{"compound": "PdNiSi", "space_group": "P3m1", "method": "DFT (LDA)", "remark": "doubtful: it includes the strain energy of another functional's geometry", "E_form [eV atom⁻¹]": -0.50}
{"compound": "LiTa2O5", "space_group": "Cmcm", "method": "AM05", "E_form [eV atom⁻¹]": -2.51}
{"compound": "W3MoO12", "space_group": "P4/mmm", "method": "RPBE", "remark": "doubtful: it includes the strain energy of another functional's geometry", "E_form [eV atom⁻¹]": -1.94}
{"compound": "Nb4AsP3", "space_group": "Cm", "method": "DFT (PBEsol)", "remark": "doubtful: it includes the strain energy of another functional's geometry", "E_form [eV atom⁻¹]": -1.00}
{"compound": "Mg4Sn3SiN8", "space_group": "P3m1", "method": "MS2", "remark": "doubtful: it includes the strain energy of another functional's geometry", "E_form [eV atom⁻¹]": -0.48}
{"compound": "SnSi7", "space_group": "R3", "method": "DFT (PBE)", "E_form [eV atom⁻¹]": 0.20}
{"compound": "La2FeSiO6", "space_group": "P-1", "method": "PW91", "remark": "not the ground state; doubtful: it includes the strain energy of another functional's geometry", "E_form [eV atom⁻¹]": -2.81}
{"compound": "Li5InN2Te", "space_group": "P4/mmm", "method": "DFT (LDA)", "E_form [eV atom⁻¹]": -0.54}
{"compound": "Ti2Re2SSe7", "space_group": "P3m1", "method": "DFT (LDA)", "remark": "doubtful: it includes the strain energy of another functional's geometry", "E_form [eV atom⁻¹]": -0.61}
{"compound": "Sc2In3Al3N8", "space_group": "Cmm2", "method": "DFT (PBE)", "E_form [eV atom⁻¹]": -0.82}
{"compound": "AlNbO4 (aluminium niobate)", "space_group": "P-4m2", "method": "DFT (r2SCAN)", "E_form [eV atom⁻¹]": -2.94}
{"compound": "Al3B5P8", "space_group": "Pmm2", "method": "DFT (LDA)", "remark": "doubtful: it includes the strain energy of another functional's geometry", "E_form [eV atom⁻¹]": 0.18}
{"compound": "Mg2Ag3In3", "space_group": "P-6m2", "method": "DFT (LDA)", "E_form [eV atom⁻¹]": -0.11}
{"compound": "SbBN2", "space_group": "P-6m2", "method": "DFT (LDA)", "remark": "doubtful: it includes the strain energy of another functional's geometry", "E_form [eV atom⁻¹]": 0.86}
{"compound": "Ni3Bi2S2", "space_group": "C2/m", "method": "DFT (r2SCAN)", "remark": "doubtful: it includes the strain energy of another functional's geometry", "E_form [eV atom⁻¹]": -0.33}
{"compound": "Na2Cd3Te4", "space_group": "P-43m", "method": "PET-OMAD-S (machine-learned potential)", "E_form [eV atom⁻¹]": -0.50}
{"compound": "InGaAlAs3", "space_group": "Imm2", "method": "DFT (LDA)", "E_form [eV atom⁻¹]": -0.34}
{"compound": "ZrTiC2", "space_group": "Pmmn", "method": "DFT (PBE)", "remark": "doubtful: it includes the strain energy of another functional's geometry", "E_form [eV atom⁻¹]": -0.84}
{"compound": "ReVS4", "space_group": "P-3m1", "method": "PBE+D3(BJ)", "E_form [eV atom⁻¹]": -0.71}
{"compound": "Cs2Al2SO3", "space_group": "R-3m", "method": "PW91", "E_form [eV atom⁻¹]": -2.29}
{"compound": "SrZrCu4Si4", "space_group": "P4mm", "method": "SevenNet-l3i5 (machine-learned potential)", "E_form [eV atom⁻¹]": -0.35}
{"compound": "Ga8N5P3", "space_group": "P3m1", "method": "SevenNet-0 (machine-learned potential)", "remark": "doubtful: it includes the strain energy of another functional's geometry", "E_form [eV atom⁻¹]": 0.02}
{"compound": "SiGe", "space_group": "I-4m2", "method": "vdW-DF-cx", "remark": "doubtful: it includes the strain energy of another functional's geometry", "E_form [eV atom⁻¹]": 0.27}
{"compound": "LaLuAl2O6", "space_group": "P-3m1", "method": "DFT (LDA)", "remark": "doubtful: it includes the strain energy of another functional's geometry", "E_form [eV atom⁻¹]": -3.44}
{"compound": "Nb3C2", "space_group": "P63/mmc", "method": "PET-OMat-S (machine-learned potential)", "E_form [eV atom⁻¹]": -0.36}
{"compound": "Ga8P3As2Sb3", "space_group": "Pm", "method": "SCAN", "remark": "doubtful: it includes the strain energy of another functional's geometry", "E_form [eV atom⁻¹]": -0.27}
{"compound": "Sr2CdMoS6", "space_group": "I4/m", "method": "DFT (PBEsol)", "E_form [eV atom⁻¹]": -1.01}
{"compound": "24R-carborundum", "space_group": "R3m", "method": "DFT (r2SCAN)", "E_form [eV atom⁻¹]": -0.36, "observed": "SiC (3C, F-43m): formation enthalpy -62.7 kJ/mol (298 K)"}
{"compound": "RhIn3", "space_group": "P42/mnm", "method": "DFT (PBE)", "remark": "doubtful: it includes the strain energy of another functional's geometry", "E_form [eV atom⁻¹]": -0.25}
{"compound": "Sc4InN5", "space_group": "R-3m", "method": "PET-OMat-S (machine-learned potential)", "E_form [eV atom⁻¹]": -1.51}
{"compound": "NbIr", "space_group": "Pmma", "method": "DFT (PBEsol)", "E_form [eV atom⁻¹]": -0.50}
{"compound": "HfZrBr4Cl4", "space_group": "P2", "method": "DFT (LDA)", "remark": "doubtful: it includes the strain energy of another functional's geometry", "E_form [eV atom⁻¹]": -1.87}